Computed values

PBEsol ΔSCF on r2SCAN+rVV10 geometries predicts that a surface Ti atom (bonded to 5 N, and to O of the adsorbate; 0.2 Å above the adsorbate-free surface's top heavy atom) beside intact adsorbed butanal on clean TiN(100) surface (coverage 0.86 per nm²) (remark: its lab check passed, but had no case like this) has an EB(Ti 2p3/2) − EB(substrate Ti 2p3/2) of 0.62 eV.